Formula & Symmetry & Method & B$_0$ [GPa] \\
\hline
Li2VNbO6 & R-3 & SevenNet-l3i5 (machine-learned potential) & 138 \\